Computed values

hybrid DFT (HSE06) predicts that the O_{N}-Vac_{Ga} associate in α-GaN (charge -1, spin 1/2, about C1 symmetry, nucleus: Ga with 4 N at 1.92 to 1.95 Å, 1.92 Å from the atom with the most spin) (remark: the isotropic part lacks core polarization) has a gallium-69 hyperfine parameter along the principal axis of weakest coupling of -102 MHz, a middle principal value of A(⁶⁹Ga) by magnitude of -105 MHz and a ⁶⁹Ga principal hyperfine coupling constant (largest in magnitude) of -106 MHz.
hybrid DFT (HSE06) predicts that the Co_{Ga} defect in beta-Ga2O3 (charge -1, spin 3/2, on the Ga site with 6 O at a mean 2.00 Å, about Cs symmetry, nucleus: Ga with 4 O at 1.84 Å, 3.26 Å from the atom with the most spin) (remark: the isotropic part lacks core polarization) has a gallium-69 hyperfine parameter along the principal axis of weakest coupling of 1.98 MHz, a middle principal value of A(⁶⁹Ga) by magnitude of 2.60 MHz and a ⁶⁹Ga principal hyperfine coupling constant (largest in magnitude) of 3.69 MHz.
hybrid DFT (HSE06) predicts that As on Ga's site in zinc-blende GaAs in F-43m (charge +1, spin 1/2, about Td symmetry, nucleus: Ga with 4 As at 2.45 to 2.46 Å, 4.63 Å from the atom with the most spin, mean of 12 alike) (remark: the isotropic part lacks core polarization) has a gallium-69 hyperfine parameter along the principal axis of weakest coupling of -1.35 MHz, a middle principal value of A(⁶⁹Ga) by magnitude of -1.51 MHz and a ⁶⁹Ga principal hyperfine coupling constant (largest in magnitude) of -1.73 MHz.
hybrid DFT (HSE06) gives the F_{O}-Li_{Zn} associate in InGaZnO4 in P2/m (Ga and Zn ordered in rows, charge +2, spin 1, on the O site with 3 In and 1 Zn at a mean 2.12 Å, about C1 symmetry, nucleus: Ga with 5 O at 1.85 to 2.09 Å, 1.97 Å from the atom with the most spin, mean of 2 alike) (remark: the isotropic part lacks core polarization) a gallium-69 hyperfine parameter along the principal axis of weakest coupling of -32.4 MHz, a middle principal value of A(⁶⁹Ga) by magnitude of -33.6 MHz and a ⁶⁹Ga principal hyperfine coupling constant (largest in magnitude) of -34.5 MHz.
hybrid DFT (HSE06) gives a vacancy of P in zinc-blende GaP in F-43m (charge +2, spin 1/2, about C3v symmetry, nucleus: Ga with 4 P at 2.35 to 2.40 Å, 3.66 Å from the atom with the most spin, mean of 6 alike) (remark: this charge is never the stable one; the isotropic part lacks core polarization) a gallium-69 hyperfine parameter along the principal axis of weakest coupling of 21.6 MHz, a middle principal value of A(⁶⁹Ga) by magnitude of 22.1 MHz and a ⁶⁹Ga principal hyperfine coupling constant (largest in magnitude) of 26.2 MHz.